Calculated properties

[r²SCAN+rVV10] α-cristobalite SiO2(101) with a single-silanol density of 4.9 nm⁻², reaction O-AlMeCl* + H → O-AlCl* + CH4 (ligand's removal by a hydrogen atom; following O-H* + AlMe2Cl → O-AlMeCl* + CH4; the grafted Al is bonded to one O and one OH of the surface), A_cell = 1.63 nm²: highest occupied level of the slab (before the step, relative to vacuum) = -7.32 eV, lowest unoccupied level of the slab (before the step, relative to vacuum) = -1.82 eV, change in the cell's outward dipole (at the transition state, from the surface before the step) = 0.00 e Å
[HSE06] HfZrO4 [Pc], pair made of Mg on the Hf site and W on the Hf site, ordered phase of the alloy, minimum-energy defect configuration at each q (remark: the supercell may bias an open shell's anisotropy; its two charges lie on unlike sites or axes; it may have changed its form; not checked against measurements): transition level above the valence band top at +2% biaxial strain in the (001) plane (0/-1) = 3.545 eV
[r²SCAN with half a core hole] amorphous mixed oxide of indium, gallium and zinc in the atomic proportions 1:1:2, O atom (neighbours Ga at 1.91 Å (which has 4 O), Ga at 1.98 Å (4 O), In at 2.19 Å (5 O), In at 2.26 Å (6 O); 2.0 Å from the defect) at an O vacancy (charge +2; the missing O was bonded to 1 In and 2 Ga; nearest metals Ga at 1.8 Å, In at 2.4 Å, Ga at 2.7 Å, Ga at 3.2 Å and In at 3.6 Å), spectrum broadened by 1 eV, photon energies calibrated using the experimental ZnO peak (remark: such values missed their lab check; a learned potential made the glass): onset of the O K-edge absorption (where the cross-section reaches 0.25 Mb) = 532.69 eV, centroid of the O K-edge absorption (over 528 to 548 eV) = 538.84 eV, peak energy of the O K-edge absorption (1st of 4 peaks) = 534.4 eV, peak energy of the O K-edge absorption (2nd of 4 peaks) = 538.2 eV, peak energy of the O K-edge absorption (3rd of 4 peaks) = 541.4 eV, peak energy of the O K-edge absorption (4th of 4 peaks) = 546.0 eV
[LAK on r²SCAN geometries] non-crystalline Ga2O3, O atom (bonded to 3 Ga; 2.56 Å from the defect) at an O vacancy (charge 0; the missing O was bonded to 3 Ga; nearest metals Ga at 1.7 Å, Ga at 1.7 Å, Ga at 2.1 Å, Ga at 3.1 Å and Ga at 3.2 Å) (remark: such values missed their lab check; a learned potential made the glass): quadrupole coupling C_Q of ¹⁷O = 5.01 MHz
[r²SCAN molecular dynamics] WS2 in the monolayer limit, one impact of a neutral 25 eV Ar atom, normal incidence, impact line 0.49 Å from a top S atom and 1.42 Å from a W atom 1.6 Å below the top, slab at 0 K (remark: not checked against measurements; one trajectory, not a mean): kinetic energy of the reflected Ar = 5.00 eV, share of its energy that the reflected Ar keeps = 20.0 %, exit angle of the reflected Ar (from the normal) = 10 degrees, scattering angle of the reflected Ar (from its incident direction) = 170 degrees
[HISS] interstitial H near the interface of pseudomorphic Al0.25Ga0.75As on GaAs(001), 0.1 Å into the GaAs from interface 1, bonded to 1 As + 1 Ga at charge +1, bonded to 1 Ga at charge -1, Fermi level at the VBM of GaAs, against H2 molecules (remark: one site in one model; not checked against measurements): formation energy (charge +1) = 0.65 eV, formation energy (charge 0) = 2.06 eV, formation energy (charge -1) = 2.70 eV
[optB88-vdW on rev-vdW-DF2 geometries] pristine (110) facet of Ta, ordered monolayer of the sulfonic acid C10H5F17O3S (R-SO3H → RSO3* + ½ H2, R = 1H,1H,2H,2H-perfluorodecyl), molecular coverage 2.61 nm⁻², 1 per periodic cell (remark: this kind of calculation missed its lab check; such changes were mostly too negative; noisy by about 0.05 eV): change in work function on coating = -1.71 eV
[HISS] P_Si near the nitrided SiO2/4H-SiC(11-20) interface, 2.2 Å on the 4H-SiC side of interface 1 (remark: one site in one model; shallow levels aren't counted): stable charge across the gap of 4H-SiC = 1 e
[ωB97M-V/SMD//B3LYP-D4] the third intermediate in the aqueous cleavage of the Si-N bond of Si(NHSiH3)2(OH)-NHSiH3 (a cluster model of silicon nitride) by HF with HCl, 3 further explicit waters, etchant at 1 mol/L, its parts already together, associative path; at this point: adduct: Si-N Wiberg bond order (bond to the leaving group) = 0.54, intrinsic atomic orbital charge on the central Si = 1.81 e, intrinsic atomic orbital charge on the leaving N = -0.97 e, Si-F Wiberg bond order (new bond) = 0.48
[r²SCAN+rVV10//rev-vdW-DF2] CH2C(CH)N on the mixed cobalt/silicon-terminated CoSi2 (110) surface (remark: the same calculation in rev-vdW-DF2 missed its lab check): formation energy (against CH4(g), NH3(g) and H2(g)) = 2.68 eV
[r²SCAN+rVV10] Ge(111) with one H bonded to every outermost Ge atom, etch step I(g) → I (on the site's own Ge), with none of the surface's bonds parted (the first reaction of I• near the Ge-Ge back bond of (*Ge)3GeI), 1.25 nm² slab cell (remark: this method missed its lab check on barriers; a barrierless path may exist; a lower path may exist; another bond may react more easily; its electronic state is in doubt; semilocal DFT tends to lower or remove radicals' barriers; the saddle may be that of another motion; without the halogen atom's spin-orbit coupling): transition-state energy (relative to the separated reactants) = -0.14 eV
[RPBE//r²SCAN+rVV10] a-HfO2 surface, OH coverage 6.7 nm⁻², etch step *Hf + *OH + HF(g) + NH3(g) → *Hf-F + H2O(g) + NH3(g) (HF turning OH into H2O, with NH3 as the proton's relay), 1.19 nm² slab cell (remark: not checked against measurements; a better way to the gas may need less; one patch of a glass that a learned potential made; the product is barely a minimum): desorption energy of both gaseous products = 0.93 eV
[ωB97M-V with measured sublimation enthalpies and rev-vdW-DF2's formation energy of the solid] the reaction Cu(hfac)(cod)(g) + 3 Al(C2H5)3(g) → CuAl2(s) + Al(C2H5)2(hfac)(g) + cod(g) + 7 C2H4(g) + 7/2 H2(g), cod: 1,5-cyclooctadiene, hfac: hexafluoroacetylacetonate (remark: this method missed its lab check): reaction enthalpy at 298 K = 3.35 eV
[LAK on r²SCAN geometries] amorphous mixed oxide of indium, gallium and zinc in the atomic proportions 3:2:1, Ga atom (bonded to 4 O at 1.83 to 1.92 Å), melt-quench model no. 8, without defects (remark: such values missed their lab check; a learned potential made the glass): quadrupole coupling C_Q of ⁷¹Ga = 19.1 MHz
[r²SCAN+rVV10] interstitial O atom close to the interface of amorphous HfO2 with single-layer MoS2, 3.7 Å from interface 2 in a-HfO2, coordinated by 1 Hf and 1 O in the +1 charge state and by 3 Hf in the -2 charge state (remark: one site in one model; a metastable level in HSE06; the glass itself may hold the carrier; not converged with the cell's size; its depth differs with its charge; the same calculation in HSE06 missed its lab check): transition level above valence band of monolayer MoS2 (-1/-2) = 0.46 eV
[PBEsol on r²SCAN+rVV10 geometries] a shorted capacitor of polar (Pca21) HfO2 (001) between Ti-ended TiN(111) electrodes, 8 cation planes thick, rock-salt TiN strained to fit the film, abrupt single-domain model, polarization counted from cubic fluorite, with 1 O removed for each outermost cation at its top interface, polarized toward the top interface (remark: not checked against measurements; electrons in the film probably pin an interface's barrier): shift of the top interface's electron barrier from the stoichiometric interface's = -0.78 eV
[LAK on r²SCAN geometries] amorphous mixed oxide of indium, gallium and zinc in the atomic proportions 3:1:2, Ga atom (bonded to 5 O; to 4 O without the defect; 3.99 Å from the defect) at an O vacancy holding one H (charge -1; as H on metal; the missing O was bonded to 1 In and 3 Zn; nearest metals Zn at 1.7 Å, Zn at 1.9 Å, In at 2.0 Å, Zn at 2.1 Å and Zn at 3.3 Å) (remark: such values missed their lab check; a learned potential made the glass; it may ionize in a larger cell; metals trap two of the electrons, and in HSE06 such forms are almost never as stable as charge +1): quadrupole coupling C_Q of ⁷¹Ga = 21.9 MHz
[r²SCAN on HSE06 geometries] ZnO, Cr on the Zn site, charge +1, spin 3/2, about Cs symmetry, nucleus: O with 1 Cr at 1.88 Å and 3 Zn at 2.03 to 2.05 Å, 1.88 Å from the atom with the most spin (remark: in a test radical the isotropic part was over 25% off the all-electron value): isotropic ¹⁷O hyperfine coupling a = -1.33 MHz, axial ¹⁷O hyperfine coupling b (A∥ = a + 2b) = 2.92 MHz
[LDA] rock salt GaN with Be on 4.17% of the cation sites and Zr on 4.17% of the cation sites, stress-free, one quasi-random Ga44Be2Zr2N48 cell (remark: the same calculation in r2SCAN+rVV10 missed its lab check): energy relative to the wurtzite phase = 786.5 meV per formula unit
[r²SCAN ΔSCF on r²SCAN+rVV10 geometries] bare Ir(111), N atom (bonded to 2 C and Ta) of intact adsorbed Ta(NtBu)(NEt2)3, coverage 0.63 per nm² (remark: its lab check passed, but had no case like this): core-level N 1s binding energy (from the Fermi level, calibrated to one measured line) = 397.76 eV
[GGA-PBEsol] β-Si3N4(0001) with 6.0 NH2 and 6.0 NH per nm², band of the rock of CH3 bonded to Si (the higher in wavenumber of 2 such; 2 modes per cell) at the reacting site after the step N-H* + SiMe3(NMe2) → N-SiMe2(NMe2)* + CH4, 1.5 nm² cell (remark: not checked against measurements; the product may have lower forms; rough, from few k-points): infrared intensity (per cell, summed over both in-plane directions) = 250 km/mol
[CCSD(T)//ωB97X-D3(BJ)] gas-phase dissociative electron attachment e⁻ + Se(NEt2)(OH) → Se(OH) + NEt2⁻ (remark: not checked against measurements): thermochemical threshold energy at 0 K = 1.57 eV
[rev-vdW-DF2] amorphous InGaZnO4 slab bearing 6.9 OH per square nanometer of surface, band of the bend of OH bonded to two Zn (mixed with the bend of OH bonded to Ga; the higher in wavenumber of 2 such; one mode per cell) at the reacting site before the step O-H* + O-SiH3* → (O)2SiH2* + H2 (earlier: SiH3(NiPr2) binds at O-H and loses NiPr2 as HNiPr2), 1.2 nm² per periodic cell (remark: such values missed their lab check in r2SCAN+rVV10; one small patch, and a learned potential made the glass): harmonic wavenumber = 893 cm-1
[harmonic transition-state theory on RPBE//rev-vdW-DF2] reaction Ru(CH3)Cp(CO)2* + O* → Ru(CH3)(CO)2* + cyclo[CH(O)CHCHCHCH]* on Ru(0001) (remark: a ligand is bound by another atom than usual; only an estimate, as no saddle converged): log10 of the backward rate constant in s⁻¹ (300 °C, per site at unit coverages) = 1.6